DFT results

Q: What does vdW-DF-cx give for a (010)-oriented surface of Zr-Pt-Ni compound Zr$_2$PtNi (space group Amm2) (t$_{film}$ = 5.1 Å)?
A: The electronic DOS in a window of about ±0.2 eV centered on the Fermi energy is 0.771 states/eV per atom.

Q: What does PBE give for a (11$\bar{2}$0)-oriented surface of La-Ti-Al compound LaTiAl$_4$ (space group P6/mmm) (t$_{film}$ = 8.9 Å)?
A: The electronic DOS in a window of about ±0.2 eV centered on the Fermi energy is 0.632 states/eV per atom.

Task: estimate the r2SCAN result for a hcp Co(0001) slab (space group P6$_3$/mmc) (t$_{film}$ = 18.1 Å).
Answer: electronic DOS in a window of about ±0.2 eV centered on the Fermi energy 0.690 states/eV per atom, spin polarisation in the vicinity of the Fermi level -63.09 % and highest spin moment of any atom 1.975 μB

Task: estimate the PBE result for a (010)-oriented surface of Li-Mg-Sn compound LiMg$_2$Sn (space group Cm) (t$_{film}$ = 6.7 Å).
Answer: electronic DOS in a window of about ±0.2 eV centered on the Fermi energy 0.321 states/eV per atom

Task: estimate the PBE result for a (110)-oriented surface of Pt-In-Al compound PtInAl (space group F$\bar{4}$3m) (t$_{film}$ = 4.4 Å) (remark: doubtful).
Answer: electronic DOS in a window of about ±0.2 eV centered on the Fermi energy 0.627 states/eV per atom

Q: What does PBEsol give for the Ag-Pb-Sn compound AgPbSn (space group Fmmm)?
A: The electronic DOS in a window of about ±0.2 eV centered on the Fermi energy is 0.390 states/eV per atom.

Q: What does PBEsol give for rock-salt ZrN?
A: The electronic DOS in a window of about ±0.2 eV centered on the Fermi energy is 0.325 states/eV per atom and the average Fermi velocity is 10.39 10⁵ m/s.

Task: estimate the LDA result for the (001) surface of CrB-type CaSi (space group Cmcm) (9.7 Å film) (remark: doubtful).
Answer: electronic DOS in a window of about ±0.2 eV centered on the Fermi energy 0.266 states/eV per atom

Task: estimate the LDA result for a (001)-oriented surface of Ti-Al compound TiAl$_4$ (space group Immm) (t$_{film}$ = 14.0 Å).
Answer: electronic DOS in a window of about ±0.2 eV centered on the Fermi energy 0.839 states/eV per atom

Task: estimate the PBEsol result for a hcp Cu(11$\bar{2}$0) slab (t$_{film}$ = 7.7 Å).
Answer: electronic DOS in a window of about ±0.2 eV centered on the Fermi energy 0.354 states/eV per atom

Task: estimate the PBE result for the (010) surface of NbWSi4 (space group Cmmm) (12.1 Å film).
Answer: electronic DOS in a window of about ±0.2 eV centered on the Fermi energy 0.444 states/eV per atom

Q: What does PBE give for a rutile VO$_2$(100) slab (space group P4$_2$/mnm) (t$_{film}$ = 11.5 Å)?
A: The electronic DOS in a window of about ±0.2 eV centered on the Fermi energy is 0.459 states/eV per atom, the spin polarisation in the vicinity of the Fermi level is 96.47 % and the highest spin moment of any atom is 1.301 μB.

Q: What does PBE give for a slab cut parallel to the (100) plane of Fe-Co compound Fe$_4$Co (≈11-Å-thick layer, film plane {211} in the underlying cubic frame, outermost Fe exchanged for Ru)?
A: The electronic DOS in a window of about ±0.2 eV centered on the Fermi energy is 1.176 states/eV per atom, the spin polarisation in the vicinity of the Fermi level is 2.45 % and the highest spin moment of any atom is 2.527 μB.

Task: estimate the PBEsol result for a (010)-oriented surface of hafnium platinum silicide (HfPtSi$_2$) (space group Pmn2$_1$) (t$_{film}$ = 5.7 Å).
Answer: electronic DOS in a window of about ±0.2 eV centered on the Fermi energy 0.499 states/eV per atom

Q: What does LDA give for the Mn-Ir compound Mn$_3$Ir (space group P6$_3$/mmc)?
A: The electronic DOS in a window of about ±0.2 eV centered on the Fermi energy is 1.053 states/eV per atom.

Task: estimate the PBE result for an ordered Ta$_{0.5}$Nb$_{0.5}$N(11$\bar{2}$0) slab (space group P$\bar{6}$m2) (t$_{film}$ = 4.4 Å).
Answer: electronic DOS in a window of about ±0.2 eV centered on the Fermi energy 0.914 states/eV per atom

Task: estimate the r2SCAN result for Sn (space group Fm$\bar{3}$m).
Answer: electronic DOS in a window of about ±0.2 eV centered on the Fermi energy 0.506 states/eV per atom and average Fermi velocity 15.75 10⁵ m/s

Task: estimate the rev-vdW-DF2 result for a 2D slab of PbGeCTe (space group R3m) (thickness 1 layer).
Answer: electronic DOS in a window of about ±0.2 eV centered on the Fermi energy 0.233 states/eV per atom

Q: What does r2SCAN give for a (001)-oriented surface of titanium chromium nitride (Ti$_2$CrN$_3$) (space group Immm) (t$_{film}$ = 17.5 Å)?
A: The electronic DOS in a window of about ±0.2 eV centered on the Fermi energy is 0.320 states/eV per atom, the spin polarisation in the vicinity of the Fermi level is -7.74 % and the highest spin moment of any atom is 2.554 μB.

Task: estimate the r2SCAN result for a sheet of TiSnSe4 (space group P2/m) (2 layers).
Answer: electronic DOS in a window of about ±0.2 eV centered on the Fermi energy 0.192 states/eV per atom

Q: What does WC give for a slab cut parallel to the (101) plane of titanium hydride (TiH$_2$) (thickness of about 8 Å, with substitution of the outermost H by F)?
A: The electronic DOS in a window of about ±0.2 eV centered on the Fermi energy is 0.558 states/eV per atom.

Q: What does PBE give for TaPtSi2 (space group Pmn21)?
A: The electronic DOS in a window of about ±0.2 eV centered on the Fermi energy is 0.649 states/eV per atom.

Q: What does BLYP give for a (100)-oriented surface of Ga-Bi compound GaBi (space group P4/nmm) (t$_{film}$ = 4.7 Å)?
A: The electronic DOS in a window of about ±0.2 eV centered on the Fermi energy is 0.262 states/eV per atom.

Q: What does PBE give for a (110)-oriented surface of titanium tantalum silicide (TiTaSi$_4$) (space group F222) (t$_{film}$ = 6.3 Å)?
A: The electronic DOS in a window of about ±0.2 eV centered on the Fermi energy is 0.666 states/eV per atom.

Task: estimate the PBE result for an ordered Si$_{1.5}$Ge$_{0.5}$C(100) slab (space group I$\bar{4}$m2) (t$_{film}$ = 6.5 Å).
Answer: electronic DOS in a window of about ±0.2 eV centered on the Fermi energy 0.195 states/eV per atom

Task: estimate the PBE result for a (311)-oriented surface of nickel arsenide (NiAs$_2$) (space group Fm$\bar{3}$m) (t$_{film}$ = 8.8 Å).
Answer: electronic DOS in a window of about ±0.2 eV centered on the Fermi energy 0.519 states/eV per atom

Task: estimate the r2SCAN result for fcc Sc.
Answer: electronic DOS in a window of about ±0.2 eV centered on the Fermi energy 1.915 states/eV per atom and average Fermi velocity 2.833 10⁵ m/s

Q: What does r2SCAN give for a 2D slab of 1T-TiSe$_2$ (4-layer)?
A: The electronic DOS in a window of about ±0.2 eV centered on the Fermi energy is 0.231 states/eV per atom.

Q: What does LDA give for body-centered cubic W?
A: The electronic DOS in a window of about ±0.2 eV centered on the Fermi energy is 0.455 states/eV per atom and the average Fermi velocity is 8.517 10⁵ m/s.

Q: What does optB88-vdW give for WGeSi (space group I4mm)?
A: The electronic DOS in a window of about ±0.2 eV centered on the Fermi energy is 0.180 states/eV per atom, the average Fermi velocity is 4.564 10⁵ m/s, the modulus of rigidity (Hill average) is 146.1 GPa, the Young's modulus (Voigt–Reuss–Hill average) is 347.4 GPa, the second-order elastic constant C$_{11}$ is 346.2 GPa and the second-order elastic constant C$_{12}$ is 117.8 GPa.

Q: What does r2SCAN give for a (10$\bar{1}$1)-oriented surface of Pd-Ni compound PdNi (space group R$\bar{3}$m) (t$_{film}$ = 7.0 Å)?
A: The electronic DOS in a window of about ±0.2 eV centered on the Fermi energy is 0.905 states/eV per atom, the spin polarisation in the vicinity of the Fermi level is -62.72 % and the highest spin moment of any atom is 1.037 μB.

Task: estimate the RPBE result for a (010)-oriented surface of Pd-Au-Sn compound PdAuSn$_8$ (space group C222) (t$_{film}$ = 17.7 Å).
Answer: electronic DOS in a window of about ±0.2 eV centered on the Fermi energy 0.460 states/eV per atom